First-principles data

Within DFT-PBEsol, the rubidium copper nickel fluoride Rb$_2$CuNiF$_6$ (Fm$\bar{3}$m) (remark: doubtful) is found to have a volume of 13.3 A^3/atom.
Within CHGNet 0.3.0+D3(BJ) (machine-learned potential), ordered SrCaSi$_{0.5}$Ge$_{0.5}$ (Imma) ((001)-plane biaxial strain: +3%, cell clamped out of plane) (remark: doubtful: it relaxed to a cell whose proportions differ from the given one's by over 8%) is found to have a strain energy E$_s$ of 11.67 meV/atom and a direction-averaged in-plane stress σ$_{ip}$ (positive for tension) of 1.885 GPa.